Task: estimate the r²SCAN+U+rVV10 shifted to the HSE06 gap result for CsBa2VCl8 (space group #10).
Answer: energy at which direct absorption first reaches 1 per micrometre 2.98 eV, calculated excess of the optical onset over the energy gap 0.09 eV, energy at which direct absorption first reaches 10 per micrometre 5.56 eV, α at 589 nm (direct transitions only) 0.00 per μm and η_max of an ideal 0.5 μm thick solar cell (direct transitions only) 1.9 %

Task: estimate the r²SCAN+rVV10 result for LiTlZnTe2 (space group C2/m).
Answer: ΔHf -0.63 eV/atom